| compound | symmetry | system | theory | remark | result |
|---|---|---|---|---|---|
| alpha-Cr | - | Co_Cr center, doped with 6.25% cobalt | GGA-PBEsol | doubtful | DOS near E_F (about ±0.4 eV) 0.835 states/eV per atom; spin polarization near E_F 13.37 %; total spin magnetic moment of the cell 2.381 μ_B; largest local magnetic moment (spin contribution) 0.972 μ_B |
| tetragonal Sc2Ni4GaGe3 | #115 | In_Ge center (4-fold site), 1 out of 12 | r2SCAN+SOC | - | DOS near E_F (about ±0.4 eV) 0.616 states/eV per atom |
| HfAs | R3m | neutral As vacancy (site 2 of 2), 28-atom cell | r²SCAN | - | DOS near E_F (about ±0.4 eV) 0.336 states/eV per atom |
| trigonal TaSn4Se10 | #164 | Te_Se center (site 2 of 5), 1 out of 30 | HSE06+D3(BJ) | doubtful | DOS near E_F (about ±0.4 eV) 0.148 states/eV per atom |
| BaScIrO6 | P312 | neutral Li interstitial, 27-atom cell | GGA-PBEsol | doubtful | DOS near E_F (about ±0.4 eV) 0.470 states/eV per atom; spin polarization near E_F 13.43 %; total spin magnetic moment of the cell 2.292 μ_B; largest local magnetic moment (spin contribution) 0.901 μ_B |
| trigonal ordered Ba0.5Ca0.5ZnGa | #164 | - | LDA+SOC | - | DOS near E_F (about ±0.4 eV) 0.514 states/eV per atom |
| hexagonal YZrB4 | #191 | neutral V_B center, simulation box of 24 atoms | OFR2 | - | DOS near E_F (about ±0.4 eV) 0.287 states/eV per atom |
| trigonal Ta3Nb2C2N3 | #156 | Hf_Ta center (site 1 of 3), 1 out of 12 | SOGGA11 | - | DOS near E_F (about ±0.4 eV) 0.462 states/eV per atom |
| tetragonal CaCu2Sb2O4Se2 | #139 | - | HSE06+D3(BJ) | - | DOS near E_F (about ±0.4 eV) 0.254 states/eV per atom |
| cubic RuPdAs | #216 | - | DFT-LDA | - | DOS near E_F (about ±0.4 eV) 0.504 states/eV per atom |
| Ta17RuC9 | R3m | - | HSEsol | - | DOS near E_F (about ±0.4 eV) 0.247 states/eV per atom |
| cubic ZrCrNi4 | #216 | neutral Ni_Cr center, simulation box of 24 atoms | HSE | not the ground state | DOS near E_F (about ±0.4 eV) 0.418 states/eV per atom; spin polarization near E_F -14.23 %; total spin magnetic moment of the cell 19.52 μ_B; largest local magnetic moment (spin contribution) 3.832 μ_B |
| tetragonal La2CoCuC | #123 | - | GGA-PBEsol | - | DOS near E_F (about ±0.4 eV) 0.619 states/eV per atom |
| trigonal Ta2TiSi3C6 | #156 | B_C center (site 5 of 6), 1 out of 18 | GGA-PBEsol | - | DOS near E_F (about ±0.4 eV) 0.318 states/eV per atom |
| Y2AgGa9 | P4/mmm | - | HSE | - | DOS near E_F (about ±0.4 eV) 0.241 states/eV per atom |
| C15 CeNi2 | - | La_Ce center, 1 out of 8 | LDA (VWN) | - | DOS near E_F (about ±0.4 eV) 1.976 states/eV per atom |
| SiSn | Fmmm | neutral Li interstitial, 48-atom cell | mBEEF | - | DOS near E_F (about ±0.4 eV) 0.172 states/eV per atom |
| triclinic Sc6SbAs3S2 | #2 | Ga_Sc center (next to 3 As, 2 S and 1 Sb), 1 out of 18 | r²SCAN | - | DOS near E_F (about ±0.4 eV) 0.316 states/eV per atom |
| Yb5Sn3 | I4/mcm | neutral C interstitial, 32-atom cell | v2-sregTM | - | DOS near E_F (about ±0.4 eV) 0.668 states/eV per atom |
| tetragonal Sr2CaCu2 | #127 | neutral B_i center, simulation box of 30 atoms | HSE | - | DOS near E_F (about ±0.4 eV) 0.544 states/eV per atom |
| tetragonal ZrAgZn2 | #123 | Cu_Zn center, 1 out of 16 | GGA-PBEsol | - | DOS near E_F (about ±0.4 eV) 0.565 states/eV per atom |
| orthorhombic ordered Ba0.5Sr0.5AuAs0.5P0.5 | #20 | - | optPBE-vdW | - | DOS near E_F (about ±0.4 eV) 0.260 states/eV per atom |
| monoclinic ordered SnS1.5Te0.5 | #6 | Ge_Sn center (site 2 of 4), 1 out of 8 | rVV10 | - | DOS near E_F (about ±0.4 eV) 0.275 states/eV per atom |
| tetragonal RhAu2Zn3 | #123 | - | BEEF-vdW | - | DOS near E_F (about ±0.4 eV) 0.296 states/eV per atom |